Calculated properties

[HSE06] CaFeIrGe2 (I-4m2), +0.75% biaxial strain in the (100) plane: magnetic moment = 0.65 μ_B/atom
[HSE06] silver aluminium selenide (Cm): computed Eg = 0.00 eV; vs expt.: AgAlSe2 (chalcopyrite, I-42d): band gap 2.55 eV
[MACE-MPA-0 (machine-learned potential)] PtCo2Ge4 (R-3m): heat of formation = -0.27 eV per atom
[PBEsol] Bi2GeN2O2 (P-3m1): computed Eg = 0.87 eV
[PBEsol] germania (Ama2): lowest photon energy hν with α ≥ 10 μm⁻¹ = 4.561 eV, optical reflectivity at a wavelength of 589 nm = 7.439 %, real part of the complex refractive index at 589 nm = 1.750, extinction coefficient κ (λ = 589 nm) = 0.000, real part of the complex refractive index at 193 nm = 1.561; vs expt.: GeO2 (amorphous): refractive index 1.607 (at 589 nm)
[PBEsol] InO3Ti4 (P6_3/mmc): heat of formation = -1.95 eV per atom
[r2SCAN] Ba2RuZnO6 (Fm-3m) (remark: not the ground state): aggregate compressional wave velocity VP = 5.727 km/s, transverse acoustic velocity vT in polycrystalline form = 3.009 km/s, Debye temperature derived from elastic moduli = 424.7 K
[rMS-RPBEl] ordered Sc3Te0.5Se0.5 (Amm2), biaxially strained by +2% in the (001) plane: computed Eg = 0.00 eV
[vdW-DF2] AlCa2O6Rh (C2/m) (remark: doubtful: it includes the strain energy of another functional's geometry): heat of formation = -2.54 eV per atom
[rVV10] octafluoronaphthalene (C10F8), uniaxial [010] strain of +0.8%: computed Eg = 2.92 eV
[r2SCAN] AsBi2Li4PSr4 (P-6m2): mh* (harmonic average over directions) = 0.245 m0
[HSE06] β-CuCNS (R3m), +1.6% uniaxial strain along [11-20]: mean strain normal to the load axis = -0.394 %